According to LAK, Pb3S2Te (C2/m) (Immm configuration) (remark: doubtful: it includes the strain energy of another functional's geometry) has a total energy with respect to the C2/c-ordered phase of 5.413 meV per atom. According to r²SCAN, ordered Cs0.5Rb0.5O (Aem2) (C2 chemical order, 50% hetero-pairs) has a total energy with respect to the C2/c-ordered phase of -0.272 meV per atom.